compound & space group & system & theory & remark & result \\
\hline
CuRh3 & C2/m, No. 12 & neutral missing Cu atom (v_Cu), supercell of 32 atoms & GGA-PBEsol & - & density of states within about 0.4 eV of the Fermi energy 1.473 states/eV per atom \\
BiO4Sc & P2/c, No. 13 & - & GGA-PBEsol & - & Debye temperature (elastic) 430.9 K \\
In3Ga5P7As & Cm & neutral P-on-Ga antisite (site 2 of 5), 32-atom cell, from the pure elements & r2SCAN meta-GGA & doubtful & energy of formation 2.54 eV \\
AgHfTa & P4/nmm, No. 129 & (100) slab, 13.5 Å thin film & PET-OMat-S (machine-learned potential) & - & surface energy σ 1.89 J/m² \\
CoNa3O2 & P42/mnm, No. 136 & (100) slab, 13.9 Å thin film & SevenNet-0 (machine-learned potential) & - & surface energy σ 0.36 J/m² \\
Ge2HfTa2 & P4/mbm, No. 127 & - & r2SCAN meta-GGA & - & compression modulus 184 GPa \\
TiW3 & R-3m, No. 166 & (0001) slab, 3.7 Å thin film & GGA-PBEsol & - & surface energy σ 3.30 J/m² \\
Cr2MnTi & F-43m, No. 216 & Sn dopant on a Cr site (Sn_Cr) (next to 4 Cr and 4 Ti), site fraction 1/16 & AM05 & - & density of states within about 0.4 eV of the Fermi energy 0.801 states/eV per atom \\
AuBaMg2 & R3m, No. 160 & Cd dopant on an Au site (Cd_Au), site fraction 1/8 & r2SCAN meta-GGA & - & density of states within about 0.4 eV of the Fermi energy 0.700 states/eV per atom \\
Pd3AuCu & C2/c & - & r2SCAN meta-GGA & - & density of states within about 0.2 eV of the Fermi energy 0.959 states/eV per atom \\
Ge2MnNiY & I-4m2, No. 119 & - & GGA-PBEsol & - & elastic stiffness c13 85.70 GPa; elastic stiffness c33 183.6 GPa; elastic stiffness c44 63.55 GPa; maximum local spin moment 2.725 μB; Poisson's ratio νH in the Hill approximation 0.289; longitudinal wave speed cL in a polycrystal 4.992 km/s \\
Ge2Ir3SiTi3 & P-62m, No. 189 & - & GGA-PBEsol & - & density of states within about 0.4 eV of the Fermi energy 0.695 states/eV per atom \\
As13Br2La26Te11 & P1, No. 1 & pair in the far arrangement & r2SCAN meta-GGA & - & density of states within about 0.4 eV of the Fermi energy 0.501 states/eV per atom; pairwise interaction energy ΔE_int (positive = repulsive) -0.003 eV \\
AlCoPt2 & P4/mmm, No. 123 & neutral antisite Al on the Pt sublattice (Al_Pt), 32-atom simulation cell, with respect to the elemental phases & DFT-LDA & doubtful: it includes the strain energy of another functional's geometry & energy of formation -0.51 eV \\
Au2Ba3Ge4 & C2/m, No. 12 & (110) slab, 8.3 Å thin film & r2SCAN meta-GGA & - & work function φ 3.03 eV \\
In2Se3Zr & P21/m, No. 11 & nanosheet, N = 2 layers & r²SCAN+rVV10 & - & electron affinity (EA) 4.07 eV \\